Simulation summary

Task: estimate the HSE06@PBE result for a thin film exposing the (110) face of gallium antimonide (roughly 13 angstroms thick).
Answer: calculated direct band gap 0.999 eV